DFT results

o-hafnium dioxide (Pca21, #29), Hf monovacancy, charge -3, spin 1/2, about C1 symmetry, nucleus: Hf with 7 O at 2.00 to 2.27 Å, 2.12 Å from the atom with the most spin
functional: r2SCAN on HSE06 geometries
remark: this charge is never the stable one; the electron may be partly the host's own; the isotropic part lacks core polarization
isotropic hyperfine coupling constant of ¹⁷⁷Hf: -21.6 MHz
¹⁷⁷Hf anisotropic hyperfine parameter b (A∥ = a + 2b): -0.66 MHz